Simulation summary

When Sn at the Σ3 (111)[1-10] symmetric tilt grain boundary (coherent twin) in fcc Ir (substituting for Ir, 3.12 solute atoms per nm²) is calculated with r2SCAN + Landauer transport (remark: this method missed its lab check on pure metals' clean boundaries; may not be converged), the change in specific resistance relative to the clean grain boundary is 0.26 fΩ m², the RA product is 0.358 fΩ m², the mean electron reflectivity is 40.3 % and the Landauer conductance per unit cross-sectional area is 1.127 ×10¹⁵ S/m².
We ran PBEsol + Landauer transport on N at the Σ11 (332)[1-10] STGB of Cu (fcc) (at interstitial sites, 0.83 atoms nm⁻² of solute) (remark: the same calculation in r2SCAN missed its lab check on pure metals' clean boundaries; may not be converged) and found that its change in specific resistance relative to the clean grain boundary is 0.095 fΩ m², its RA product is 0.277 fΩ m², its mean electron reflectivity is 23.7 % and its Landauer conductance per unit cross-sectional area is 0.8559 ×10¹⁵ S/m².
We ran r2SCAN + Landauer transport on N at the grain boundary of a Σ3 (110) twist bicrystal of bcc W (at interstitial sites, 2.35 atoms nm⁻² of solute) (remark: this method missed its lab check on pure metals' clean boundaries; the functionals differ widely on the added resistance; may not be converged) and found that its change in specific resistance relative to the clean grain boundary is -0.040 fΩ m², its RA product is 1.47 fΩ m², its mean electron reflectivity is 54.1 % and its Landauer conductance per unit cross-sectional area is 0.3690 ×10¹⁵ S/m².